{"compound": "alpha-quartz germanium dioxide", "space_group": "P3₁21", "system": "fluorine–hydrogen defect pair (F_O–Hᵢ), charge 0, C1 symmetry, local vibrational mode: the highest of 3, mainly a stretch of Ge-H", "method": "r²SCAN", "v = 0 → 1 transition wavenumber in this mode's one-dimensional anharmonic potential [cm^-1]": 2272, "anharmonic wavenumber of the first overtone [cm^-1]": 4473, "ν_anh(0→1) with D replacing H [cm^-1]": 1632, "anharmonic H/D frequency ratio": 1.392, "relative frequency shift due to anharmonicity Δν_anh/ν_harm [%]": -3.1}
{"compound": "BN", "space_group": "F-43m", "system": "Mg on B's site next to interstitial H, charge 0, nearly C3v symmetry, local vibrational mode: the only one, mainly a stretch of N-H", "method": "r²SCAN", "v = 0 → 1 transition wavenumber in this mode's one-dimensional anharmonic potential [cm^-1]": 3412, "anharmonic wavenumber of the first overtone [cm^-1]": 6604, "ν_anh(0→1) with D replacing H [cm^-1]": 2532, "anharmonic H/D frequency ratio": 1.348, "relative frequency shift due to anharmonicity Δν_anh/ν_harm [%]": -5.6}